{"formula": "AlB2-type TbB2", "xc": "OFR2", "remark": "doubtful: it includes the strain energy of another functional's geometry", "formation energy [eV per atom]": -0.59}